[r2SCAN+D3(BJ)] fluorite-type AuIn2: electronic DOS in a window of about ±0.4 eV centered on the Fermi energy = 0.319 states/eV per atom
[GGA-PBEsol] CuAsSe [Pnma]: electronic DOS in a window of about ±0.4 eV centered on the Fermi energy = 0.159 states/eV per atom
[AM05] NbTi5C6 [P-3m1], +3% uniaxial deformation along [0001], cell otherwise fixed: electronic DOS in a window of about ±0.4 eV centered on the Fermi energy = 0.237 states/eV per atom
[HSE] CaYRh2 [Cmmm]: electronic DOS in a window of about ±0.4 eV centered on the Fermi energy = 0.293 states/eV per atom
[r²SCAN] Sn7Ge4Si [P3m1], (0001) plane strained biaxially by +2.4%, remaining dimensions unchanged: electronic DOS in a window of about ±0.4 eV centered on the Fermi energy = 0.099 states/eV per atom, strain energy = 12.56 meV per atom, mean in-plane stress σ∥ (positive = tensile) = 2.664 GPa
[BLYP] PtAg3 [Pm-3m]: electronic DOS in a window of about ±0.4 eV centered on the Fermi energy = 0.301 states/eV per atom
[r2SCAN+rVV10] Sc4Ag4Al3Ga [Imm2]: electronic DOS in a window of about ±0.4 eV centered on the Fermi energy = 0.620 states/eV per atom
[HISS] PtB (platinum monoboride) [C2/m]: electronic DOS in a window of about ±0.4 eV centered on the Fermi energy = 0.169 states/eV per atom